C-type Y2O3, Nb_Y center, at the 8a Wyckoff position with 6 O nearest neighbours, average distance 2.28 Å
functional: r²SCAN
remark: the spin is unsure
number of unpaired electrons in the +2 charge state: 0.0
number of unpaired electrons in the +1 charge state: 1
number of unpaired electrons in the 0 charge state: 2
number of unpaired electrons in the -1 charge state: 3
μ_Nb in the PAW sphere at defect charge state q = +1: 0.72 Bohr magnetons
μ_Nb in the PAW sphere at defect charge state q = 0: 1.42 Bohr magnetons

the reaction Cu(P(CH3)3)(acac)* + H* → Cu(P(CH3)3)* + Hacac* on Cu(111), Hacac: acetylacetone (enol), acac: acetylacetonate
functional: harmonic transition-state theory on rev-vdW-DF2
remark: this method missed its lab check on barriers; the path may rise further; only an estimate, as no saddle converged
log10 of the forward rate constant in site⁻¹ s⁻¹ at 200 °C and unit coverages: 4.6
log10 of the forward rate constant in site⁻¹ s⁻¹ at 300 °C and unit coverages: 6.2
log10 of the forward rate constant in site⁻¹ s⁻¹ at 400 °C and unit coverages: 7.4
base-10 logarithm of the per-site reverse rate constant in s⁻¹ at 300 °C and unit coverages: 8.1

an N dangling bond (backed by three Ga) near the interface of SiO2 on the polar faces of GaN, 1.1 Å into the GaN from interface 2, the N face, (000-1), of GaN against SiO2
functional: HSE
remark: one site in one model
net spin magnetic moment in charge state -1: 0.00 Bohr magnetons
shortest bond length of the N atom, to Ga, charge state -1: 1.835 Å
intrinsic atomic orbital charge, N atom, q = -1: -0.92 e

wurtzite Al0.67Sc0.33N with La on 16.7% of the cation sites, (0001) film at -3% biaxial strain, one quasi-random Al24Sc16La8N48 cell
functional: LDA
remark: not checked against measurements
longitudinal bulk acoustic wave velocity along the c axis, open circuit: 7.56 km/s

(di-sec-butylamino)silane adsorbed on hydroxylated α-Al2O3(0001), with 15.3 bridging OH per nm², associative (non-dissociative) adsorption at 0.73 nm⁻²
functional: rev-vdW-DF2//r2SCAN+rVV10
remark: not checked against measurements
adsorption energy, negative when adsorption is favourable: -0.70 eV

Nb on Mo's site in free-standing monolayer 2H-MoS2
functional: r2SCAN+rVV10
remark: not checked against measurements
neutral formation energy from bcc Nb and bcc Mo: -0.38 eV

CH3I adsorbate on the Si termination of TiSi(210) (axis convention b < c < a)
functional: detailed balance with unit sticking on RPBE//rev-vdW-DF2
remark: the same calculation in rev-vdW-DF2 missed its lab check on binding energies
log10(k_des/s⁻¹) at 200 °C: 12.4
log10(k_des/s⁻¹) at 300 °C: 12.8
log10(k_des/s⁻¹) at 400 °C: 13.1

gaseous GaCl2(NSi2H6), name: dichloro(disilylamido)gallium
functional: B2GP-PLYP-D3(BJ)//ωB97X-D3(BJ)
vertical IP: 10.10 eV

4H-SiC(0001):OH (all top Si atoms singly terminated), Hf atom (bonded to 4 F, and to 3 O of the surface) of intact adsorbed HfF4, adsorption density 1.02 nm⁻²
functional: r2SCAN+rVV10
remark: an idealized termination
d_min(Hf–F): 1.89 Å
largest bond length d(Hf–F): 1.97 Å
Hf–O(surf) bond length: 2.40 Å
height z (z = 0 at the top heavy atom of the adsorbate-free surface): 1.7 Å

gaseous GeMe3(SiCl3)⁺, doublet, cation of: trimethyl(trichlorosilyl)germane
functional: ωB97X-D3(BJ)
center-to-ligand Ge-C separation: 1.926 Å
distance between Ge and Si: 2.655 Å
C–Ge–C valence angle: 118 °
smallest angle between Ge–C and Ge–Si bonds at the same Ge atom: 98 °
widest C–Ge–Si angle: 99 °

bond scission of adsorbed CHC(O)CHCO that gives CC(O)CHCO* and H* on ruthenium (10-11)
functional: harmonic transition-state theory on rev-vdW-DF2
remark: this method missed its lab check on barriers
log10 k_fwd (s⁻¹) at 200 °C: 9.1
log10 k_fwd (s⁻¹) at 300 °C: 9.9
log10 k_fwd (s⁻¹) at 400 °C: 10.4
base-10 logarithm of the per-site reverse rate constant in s⁻¹ at 300 °C and unit coverages: 5.5

R3m-phase InGaZnO4 doped on the Ga site at Zr/(Zr + Ga) = 11.1 at.% (1.4×10²¹ Zr atoms/cm³), gallium and zinc occupying different crystal layers, neutral dopant superlattice, r2SCAN cell parameters of the undoped host, SOC excluded
functional: r²SCAN
remark: the same calculation in HSE06 missed its lab check
c-axis optical effective mass of the undoped host at the same electron density in the rigid-band approximation: 0.519 m0
Drude effective mass transverse to the c axis of the dopant-free host with the same number of electrons in rigid bands: 0.444 m0

polar orthorhombic (Pca21) HfO2 with Gd on 6.25% of the cation sites and compensating vacancies on 1.56% of the O sites, (001) film, in-plane biaxial strain -1%, a single quasi-random Hf30Gd2O63 configuration
functional: HSE06 on r2SCAN+rVV10 geometries
remark: not checked against measurements; 4f levels left out
calculated bandgap (counting any defect levels): 4.91 eV

silanol-terminated SiO2 (α-cristobalite, (101) face) with 4.9 single ≡Si–OH sites per nm², C atom (in a molecule with no bond to the surface; bonded to H and 2 C) of intact adsorbed acetylacetone (enol), adsorption density 0.61 nm⁻²
functional: r2SCAN ΔSCF on r2SCAN+rVV10 geometries
remark: its lab check passed, but had no case like this
C 1s core ionization energy (relative to the vacuum level of the surface with no adsorbate, calibrated using one experimental peak): 290.32 eV

gaseous TaHF⁻, triplet, anion of: fluorohydridotantalum
functional: B2GP-PLYP-D3(BJ)//ωB97X-D3(BJ)
remark: the singlet is spin-contaminated, so the true gap is probably about twice this; spin-contaminated
E(singlet) − E(triplet): 0.19 eV

amorphous indium gallium oxide with an atomic In:Ga ratio of 1:1, O atom (neighbours Ga at 1.85 Å (which has 4 O), Ga at 1.86 Å (3 O), In at 2.19 Å (5 O); 2.88 Å from the defect) at an O vacancy (charge +1; the missing O was bonded to 3 Ga; nearest metals Ga at 1.8 Å, Ga at 2.0 Å, Ga at 2.5 Å, In at 3.4 Å and Ga at 3.9 Å)
functional: HSE06 on r2SCAN geometries
remark: not checked against measurements; a learned potential made the glass; it may ionize in a larger cell; this form is never the stable one in HSE06
isotropic component of the ¹⁷O hyperfine tensor: -96.0 MHz
smallest-magnitude ¹⁷O A-tensor principal component: -88.0 MHz
¹⁷O hyperfine principal value (intermediate in magnitude): -88.0 MHz
largest-magnitude principal value of the ¹⁷O hyperfine tensor: -112 MHz

O vacancy in a TiN(001)/monoclinic HfO2(010)/TiN(001) stack, monoclinic HfO2 region, 9.4 Å away from the last atomic plane of the electrode at interface 2, bonded to 4×Hf, 9.4×10¹³ cm⁻²
functional: LAK
remark: one site in one model; not checked against measurements
defect formation energy, E_F set by the metal electrode, μ from the total energy of the O2 molecule: 6.73 eV
scavenging energy of this site's O into the electrode onto an inner N site, the displaced N moving towards or into the interface (negative if favorable): 6.99 eV
E_scav(O), this site → pre-existing V_N in the electrode (negative = exothermic): 2.29 eV
E(O moved to nearer interface) − E(O at this site): 1.21 eV

cleavage of the bond between Al and the N(CH3)2 ligand in Al(N(CH3)2)Br* yielding AlBr* and N(CH3)2* on Al-terminated γ-TiAl(110)
functional: optB88-vdW//rev-vdW-DF2
remark: this method puts whole depositions too far uphill
Δ_rE for separately adsorbed species: 0.44 eV

amorphous indium zinc oxide with an atomic In:Zn ratio of 5:1, O atom (neighbours In at 2.03 Å (which has 5 O), In at 2.03 Å (3 O), In at 2.12 Å (5 O); 2.92 Å from the defect) at an O vacancy holding one H (charge +1; as H on metal; the missing O was bonded to 1 In and 2 Zn; nearest metals In at 1.8 Å, Zn at 2.1 Å, Zn at 2.7 Å, In at 3.6 Å and In at 3.6 Å)
functional: LAK ΔSCF on r2SCAN geometries
remark: not checked against measurements; a learned potential made the glass; without the cell's charged background, about 0.2 eV higher per unit of positive charge
XPS chemical shift ΔE_b of the O 1s level relative to its mean in the defect-free film: 0.53 eV

Al(CH3)I2* → AlI2* + CH3* on Al-terminated Al3Ta(110)
functional: RPBE//rev-vdW-DF2
remark: the saddle has no imaginary mode on a rigid slab
forward activation barrier from the adsorbed reactant: 0.68 eV
transition-state energy relative to the gas-phase reactant: -0.52 eV

an O vacancy with added F near the interface of amorphous Al2O3 on amorphous InGaZnO4, 2.0 Å into the amorphous Al2O3 from interface 1
functional: HSE
remark: one site in one model; not checked against measurements
dissociation energy for release of a free F atom, defect charge q = +1 in both initial and final states: 6.81 eV

gaseous [La(iBu)3]2
functional: PBE0-D3(BJ)
dipole moment of the molecule, μ: 0.59 D
E_HOMO: -5.07 eV
calculated HOMO-LUMO separation: 4.70 eV
zero-point energy (ZPE): 1885.0 kJ mol⁻¹
standard-state entropy at 298 K: 998 J/(mol K)
harmonic wavenumber of the most intense infrared absorption: 3021 cm-1

(111) cubic CoAl surface (Pm-3m, cubic), asymmetric 16.3 Å slab cleaved across an interlayer gap of 0.81 Å to expose aluminum and cobalt faces, positions optimized in the 1×1 cell, cobalt face, Co atom nearest the vacuum
functional: r²SCAN
remark: r2SCAN probably overstates the clean faces' magnetism
outward relaxation relative to the bulk-terminated position: -0.12 Å
in-plane displacement from the bulk position: 0.00 Å
QTAIM atomic charge: -1.04 e
nearest Co–Al separation: 2.363 Å
atomic magnetic moment: 1.67 Bohr magnetons

gas-phase ion-pair formation e⁻ + SnCl2(NHMe2) → SnCl2⁻ + HNMe2⁺ + e⁻
functional: B2GP-PLYP-D3(BJ)//ωB97X-D3(BJ)
remark: not checked against measurements
reaction threshold energy from thermochemistry at 0 K: 7.82 eV